{"compound": "amorphous SiO2 with 4.1 OH per nm²", "system": "C atom (in C2H6NSi; bonded to 2 H, N and Si) of the adsorbed product of the step O-SiH(NMe2)2* → O-SiH(NMeCH2)* + HNMe2 (earlier: SiH(NMe2)3 binds at O-H and loses NMe2 as HNMe2), coverage 0.69 per nm²", "method": "PBEsol ΔSCF on r²SCAN+rVV10 geometries", "remark": "not checked against measurements; one small patch, and a learned potential made the glass; the surface is metastable, as it has a lower form; the product may have lower forms", "E_B(C 1s) − E_B(C 1s, C bonded to 3 H and N in gas-phase SiH(NMe2)3) [eV]": -0.23}
{"compound": "clean β-Si₃N₄(0001) surface", "system": "C atom (in C5MoO5; bonded to O and Mo; one of 3 alike) of reacted Mo(CO)6 (split into C5MoO5 (on N and Si) and CO (on N and Si)), surface coverage 0.67 nm⁻²", "method": "HSE06 ΔSCF on r²SCAN+rVV10 geometries", "remark": "not checked against measurements; the surface is metastable, as it has a lower form; other products may be lower", "core-level C 1s binding-energy shift relative to C bonded to O and Mo in gaseous hexacarbonylmolybdenum [eV]": -1.31}